Computed values

Q: What does HSE06 on r²SCAN+rVV10 geometries give for ZrO2 in the antipolar Pbca structure with a cation-site Ce doping level of 6.25% (polar-phase (111) in-plane lattice, ε_∥ = -3%, this phase in its lowest-energy epitaxial orientation, single quasirandom Zr30Ce2O64 supercell) (remark: not checked against measurements)?
A: The energy of the highest filled state with respect to the polar Pca2_1 film's, with the anions as the alignment reference is -0.12 eV and the conduction-band-minimum shift from the polar Pca21 film's value, anion-aligned is 0.07 eV.

Q: What does HSE06 on r²SCAN+rVV10 geometries give for polar orthorhombic (Pca21) HfO2 (clamped to the polar phase's (101) plane at -2% biaxial strain, in its own lowest orientation) (remark: not checked against measurements)?
A: The energy of the highest filled state with respect to the polar Pca2_1 film's, with the anions as the alignment reference is 0.00 eV and the conduction-band-minimum shift from the polar Pca21 film's value, anion-aligned is 0.00 eV.

Q: What does HSE06 on r²SCAN+rVV10 geometries give for silicon-doped HfO2 in the polar Pca2_1 phase, Si on 6.25% of cation sites (polar-phase (111) in-plane lattice, ε_∥ = -1%, this phase in its lowest-energy epitaxial orientation, single quasirandom Hf30Si2O64 supercell) (remark: not checked against measurements)?
A: The energy of the highest filled state with respect to the polar Pca2_1 film's, with the anions as the alignment reference is 0.00 eV and the conduction-band-minimum shift from the polar Pca21 film's value, anion-aligned is 0.00 eV.

Task: estimate the HSE06 on r²SCAN+rVV10 geometries result for centrosymmetric orthorhombic (Pbcn) HfO2 with Ti dopants on 6.25% of the metal sites (polar-phase (001) in-plane lattice, ε_∥ = -2%, this phase in its lowest-energy epitaxial orientation, single quasirandom Hf30Ti2O64 supercell) (remark: not checked against measurements).
Answer: energy of the highest filled state with respect to the polar Pca2_1 film's, with the anions as the alignment reference -0.45 eV and conduction-band-minimum shift from the polar Pca21 film's value, anion-aligned 0.17 eV

Q: What does HSE06 on r²SCAN+rVV10 geometries give for antipolar orthorhombic (Pbca) ZrO2 with Ba on 3.12% of the cation sites and compensating vacancies on 1.56% of the O sites (clamped to the polar phase's (001) plane at -1% biaxial strain, in its own lowest orientation, one quasi-random Zr31BaO63 cell) (remark: not checked against measurements)?
A: The energy of the highest filled state with respect to the polar Pca2_1 film's, with the anions as the alignment reference is -0.10 eV and the conduction-band-minimum shift from the polar Pca21 film's value, anion-aligned is -0.09 eV.

Q: What does HSE06 on r²SCAN+rVV10 geometries give for polar orthorhombic (Pca21) Hf0.5Zr0.5O2 with Sc on 6.25% of the cation sites and compensating vacancies on 1.56% of the O sites (clamped to the polar phase's (001) plane at +2% biaxial strain, in its own lowest orientation, one quasi-random Hf15Zr15Sc2O63 cell) (remark: not checked against measurements)?
A: The energy of the highest filled state with respect to the polar Pca2_1 film's, with the anions as the alignment reference is -0.01 eV and the conduction-band-minimum shift from the polar Pca21 film's value, anion-aligned is 0.05 eV.

Task: estimate the HSE06 on r²SCAN+rVV10 geometries result for ZrO2 in the antipolar Pbca structure with a cation-site Ge doping level of 6.25% (polar-phase (111) in-plane lattice, ε_∥ = -1%, this phase in its lowest-energy epitaxial orientation, single quasirandom Zr30Ge2O64 supercell) (remark: not checked against measurements).
Answer: energy of the highest filled state with respect to the polar Pca2_1 film's, with the anions as the alignment reference 0.11 eV and conduction-band-minimum shift from the polar Pca21 film's value, anion-aligned -0.34 eV

Task: estimate the HSE06 on r²SCAN+rVV10 geometries result for HfO2 in the antipolar Pbca structure with a cation-site Ce doping level of 6.25% (polar-phase (001) in-plane lattice, ε_∥ = 0%, this phase in its lowest-energy epitaxial orientation, single quasirandom Hf30Ce2O64 supercell) (remark: not checked against measurements).
Answer: energy of the highest filled state with respect to the polar Pca2_1 film's, with the anions as the alignment reference -0.12 eV and conduction-band-minimum shift from the polar Pca21 film's value, anion-aligned 0.04 eV

Q: What does HSE06 on r²SCAN+rVV10 geometries give for monoclinic (P21/c) Hf0.5Zr0.5O2 with Ca on 3.12% of the cation sites and compensating vacancies on 1.56% of the O sites (clamped to the polar phase's (001) plane at +1% biaxial strain, in its own lowest orientation, one quasi-random Zr16Hf15CaO63 cell) (remark: not checked against measurements)?
A: The energy of the highest filled state with respect to the polar Pca2_1 film's, with the anions as the alignment reference is -0.05 eV and the conduction-band-minimum shift from the polar Pca21 film's value, anion-aligned is 0.23 eV.

Q: What does HSE06 on r²SCAN+rVV10 geometries give for La-doped tetragonal (P42/nmc) Hf0.5Zr0.5O2 with La on 6.25% of cation sites and compensating vacancies on 1.56% of O sites (polar-phase (111) in-plane lattice, ε_∥ = -2%, this phase in its lowest-energy epitaxial orientation, single quasirandom Hf15Zr15La2O63 supercell) (remark: not checked against measurements; the tetragonal cell is distorted, and is tetragonal only on average)?
A: The energy of the highest filled state with respect to the polar Pca2_1 film's, with the anions as the alignment reference is -0.06 eV and the conduction-band-minimum shift from the polar Pca21 film's value, anion-aligned is 0.50 eV.

Task: estimate the HSE06 on r²SCAN+rVV10 geometries result for tetragonal (P42/nmc) Hf0.5Zr0.5O2 doped with 6.25 at.% Ti (cation basis) (polar-phase (111) in-plane lattice, ε_∥ = 0%, this phase in its lowest-energy epitaxial orientation, single quasirandom Hf15Zr15Ti2O64 supercell) (remark: not checked against measurements).
Answer: energy of the highest filled state with respect to the polar Pca2_1 film's, with the anions as the alignment reference -0.16 eV and conduction-band-minimum shift from the polar Pca21 film's value, anion-aligned 0.34 eV

Task: estimate the HSE06 on r²SCAN+rVV10 geometries result for Y-doped polar orthorhombic Hf0.5Zr0.5O2 (Pca2₁) with Y on 6.25% of cation sites and charge-compensating vacancies on 1.56% of O sites (polar-phase (001) in-plane lattice, ε_∥ = -3%, this phase in its lowest-energy epitaxial orientation, single quasirandom Hf15Zr15Y2O63 supercell) (remark: not checked against measurements).
Answer: energy of the highest filled state with respect to the polar Pca2_1 film's, with the anions as the alignment reference -0.16 eV and conduction-band-minimum shift from the polar Pca21 film's value, anion-aligned -0.09 eV

Q: What does HSE06 on r²SCAN+rVV10 geometries give for monoclinic (P21/c) HfO2 with Ca on 3.12% of the cation sites and compensating vacancies on 1.56% of the O sites (clamped to the polar phase's (001) plane at -3% biaxial strain, in its own lowest orientation, one quasi-random Hf31CaO63 cell) (remark: not checked against measurements)?
A: The energy of the highest filled state with respect to the polar Pca2_1 film's, with the anions as the alignment reference is -0.09 eV and the conduction-band-minimum shift from the polar Pca21 film's value, anion-aligned is 0.07 eV.

Task: estimate the HSE06 on r²SCAN+rVV10 geometries result for Mg-doped polar orthorhombic Hf0.5Zr0.5O2 (Pca2₁) with Mg on 3.12% of cation sites and charge-compensating vacancies on 1.56% of O sites (polar-phase (001) in-plane lattice, ε_∥ = 0%, this phase in its lowest-energy epitaxial orientation, single quasirandom Zr16Hf15MgO63 supercell) (remark: not checked against measurements).
Answer: energy of the highest filled state with respect to the polar Pca2_1 film's, with the anions as the alignment reference 0.00 eV and conduction-band-minimum shift from the polar Pca21 film's value, anion-aligned 0.00 eV

Task: estimate the HSE06 on r²SCAN+rVV10 geometries result for antipolar orthorhombic (Pbca) HfO2 with uncompensated vacancies on 3.12% of the O sites (clamped to the polar phase's (001) plane at 0% biaxial strain, in its own lowest orientation, Hf32O62 cell) (remark: not checked against measurements).
Answer: energy of the highest filled state with respect to the polar Pca2_1 film's, with the anions as the alignment reference -0.02 eV and conduction-band-minimum shift from the polar Pca21 film's value, anion-aligned 0.06 eV

Q: What does HSE06 on r²SCAN+rVV10 geometries give for HfO2 (Pbcn, SG 60) with barium at 3.12% of cation sites, charge neutrality being kept by oxygen vacancies at 1.56% of oxygen sites (polar-phase (001) in-plane lattice, ε_∥ = -2%, this phase in its lowest-energy epitaxial orientation, single quasirandom Hf31BaO63 supercell) (remark: not checked against measurements)?
A: The energy of the highest filled state with respect to the polar Pca2_1 film's, with the anions as the alignment reference is -0.33 eV and the conduction-band-minimum shift from the polar Pca21 film's value, anion-aligned is -0.38 eV.

Q: What does HSE06 on r²SCAN+rVV10 geometries give for tetragonal (P42/nmc) ZrO2 with Y on 6.25% of the cation sites and Nb on 6.25% of the cation sites (clamped to the polar phase's (001) plane at 0% biaxial strain, in its own lowest orientation, one quasi-random Zr28Y2Nb2O64 cell) (remark: not checked against measurements)?
A: The energy of the highest filled state with respect to the polar Pca2_1 film's, with the anions as the alignment reference is -0.16 eV and the conduction-band-minimum shift from the polar Pca21 film's value, anion-aligned is 0.03 eV.

Task: estimate the HSE06 on r²SCAN+rVV10 geometries result for Gd-doped polar orthorhombic ZrO2 (Pca2₁) with Gd on 6.25% of cation sites and charge-compensating vacancies on 1.56% of O sites (polar-phase (111) in-plane lattice, ε_∥ = 0%, this phase in its lowest-energy epitaxial orientation, single quasirandom Zr30Gd2O63 supercell) (remark: not checked against measurements; 4f levels left out).
Answer: energy of the highest filled state with respect to the polar Pca2_1 film's, with the anions as the alignment reference 0.00 eV and conduction-band-minimum shift from the polar Pca21 film's value, anion-aligned 0.00 eV

Task: estimate the HSE06 on r²SCAN+rVV10 geometries result for monoclinic (P21/c) ZrO2 with Y on 6.25% of the cation sites and compensating vacancies on 1.56% of the O sites (clamped to the polar phase's (001) plane at -1% biaxial strain, in its own lowest orientation, one quasi-random Zr30Y2O63 cell) (remark: not checked against measurements).
Answer: energy of the highest filled state with respect to the polar Pca2_1 film's, with the anions as the alignment reference -0.12 eV and conduction-band-minimum shift from the polar Pca21 film's value, anion-aligned 0.23 eV

Task: estimate the HSE06 on r²SCAN+rVV10 geometries result for tetragonal (P42/nmc) ZrO2 doped with 6.25 at.% Ti (cation basis) (polar-phase (001) in-plane lattice, ε_∥ = +1%, this phase in its lowest-energy epitaxial orientation, single quasirandom Zr30Ti2O64 supercell) (remark: not checked against measurements; the tetragonal cell is distorted, and is tetragonal only on average).
Answer: energy of the highest filled state with respect to the polar Pca2_1 film's, with the anions as the alignment reference -0.16 eV and conduction-band-minimum shift from the polar Pca21 film's value, anion-aligned 0.34 eV

Task: estimate the HSE06 on r²SCAN+rVV10 geometries result for polar orthorhombic (Pca21) ZrO2 with Al on 6.25% of the cation sites and compensating vacancies on 1.56% of the O sites (clamped to the polar phase's (001) plane at -2% biaxial strain, in its own lowest orientation, one quasi-random Zr30Al2O63 cell) (remark: not checked against measurements).
Answer: energy of the highest filled state with respect to the polar Pca2_1 film's, with the anions as the alignment reference -0.10 eV and conduction-band-minimum shift from the polar Pca21 film's value, anion-aligned -0.16 eV

Task: estimate the HSE06 on r²SCAN+rVV10 geometries result for P21/c HfO2 with 3.12% of the cations replaced by Mg, charge-balanced by O vacancies at 1.56% site concentration (polar-phase (001) in-plane lattice, ε_∥ = -2%, this phase in its lowest-energy epitaxial orientation, single quasirandom Hf31MgO63 supercell) (remark: not checked against measurements).
Answer: energy of the highest filled state with respect to the polar Pca2_1 film's, with the anions as the alignment reference -0.07 eV and conduction-band-minimum shift from the polar Pca21 film's value, anion-aligned 0.16 eV

Q: What does HSE06 on r²SCAN+rVV10 geometries give for polar orthorhombic (Pca21) ZrO2 with Mg on 3.12% of the cation sites and compensating vacancies on 1.56% of the O sites (clamped to the polar phase's (001) plane at 0% biaxial strain, in its own lowest orientation, one quasi-random Zr31MgO63 cell) (remark: not checked against measurements)?
A: The energy of the highest filled state with respect to the polar Pca2_1 film's, with the anions as the alignment reference is 0.00 eV and the conduction-band-minimum shift from the polar Pca21 film's value, anion-aligned is 0.00 eV.

Task: estimate the HSE06 on r²SCAN+rVV10 geometries result for P21/c ZrO2 with 3.12% of the cations replaced by Ca, charge-balanced by O vacancies at 1.56% site concentration (polar-phase (001) in-plane lattice, ε_∥ = 0%, this phase in its lowest-energy epitaxial orientation, single quasirandom Zr31CaO63 supercell) (remark: not checked against measurements).
Answer: energy of the highest filled state with respect to the polar Pca2_1 film's, with the anions as the alignment reference -0.09 eV and conduction-band-minimum shift from the polar Pca21 film's value, anion-aligned 0.14 eV

Q: What does HSE06 on r²SCAN+rVV10 geometries give for antipolar o-ZrO2 (Pbca) (film constrained in plane to the (111) net of the polar phase, biaxially strained by -2%, in its own energetically favored orientation) (remark: not checked against measurements)?
A: The energy of the highest filled state with respect to the polar Pca2_1 film's, with the anions as the alignment reference is -0.12 eV and the conduction-band-minimum shift from the polar Pca21 film's value, anion-aligned is -0.16 eV.